DFT results

(2×2)-O_hcp/Ru(0001) at θ_O = 0.25, C atom (in C9H9O3Ru; bonded to 2 H and C, and to Ru of the surface) of the adsorbed product of the step Ru(dmbd)(CO)3 → C9H9O3Ru* + H* (Ru(dmbd)(CO)3 dissociates at a C-H bond of one of the diene's methyls; dmbd = 2,3-dimethylbutadiene), adsorbed at a surface density of 0.99 × 10¹⁴ per cm² by RPBE ΔSCF on r2SCAN+rVV10 geometries (remark: not checked against measurements; the product may have lower forms) -> core-level C 1s binding-energy shift (relative to C bonded to 2 H, C and Ru in gaseous Ru(dmbd)(CO)3, after adding the adsorbate-free surface's work function) -1.56 eV
a-InGaZnO₄, Ga atom (bonded to 4 O; 2.70 Å from the defect) at interstitial H (charge -1; as a hydroxyl; nearest metals Zn at 2.5 Å, Zn at 2.5 Å, Ga at 2.7 Å, In at 2.9 Å and Ga at 3.0 Å) by HSE06 on r2SCAN geometries (remark: such values missed their lab check; a learned potential made the glass; it may ionize in a larger cell; metals trap two of the electrons, and in HSE06 such forms are almost never as stable as charge +1) -> quadrupole coupling C_Q of ⁷¹Ga 10.9 MHz
amorphous SiO2 with 4.1 OH per nm², reaction O-[C4H12NSi]* + Hf(NMe2)4 → O-Hf(NMe2)3* + [C4H12NSi]NMe2 (Hf(NMe2)4 = tetrakis(dimethylamido)hafnium) at a full inhibitor layer of bis(dimethylamino)dimethylsilane (bound by SiMe2(NMe2)2 + H* → SiC4H12N* + C2H7N; 2.1 per nm²), 1.45 nm² cell, gas at 10 Pa by transition-state theory on optB88-vdW//r2SCAN+rVV10 (remark: not checked against measurements; one patch of a glass that a learned potential made; the slab has a lower form; with estimated vibrations) -> log10 of the rate constant of the reaction from the adsorbed state in s⁻¹ (250 °C) -8.3
diamond cubic silicon, divacancy (V(Si)–V(Si)), ground-state configuration in each charge state by DFT-HSE06 (remark: the spin is unsure) -> change in formation energy at a hydrostatic volume change of -1.5% (charge -1, Fermi level at the valence band top) -277 meV, change in formation energy at a hydrostatic volume change of +1.5% (charge -1, Fermi level at the valence band top) 224 meV, change in formation energy at +2% biaxial strain in the (001) plane in the most favourable orientation (charge -1, Fermi level at the valence band top) 22 meV, change in formation energy at -1% strain under uniaxial stress along [110] in the most favourable orientation (charge -1, Fermi level at the valence band top) -347 meV, change in formation energy at +1% strain under uniaxial stress along [110] in the most favourable orientation (charge -1, Fermi level at the valence band top) -12 meV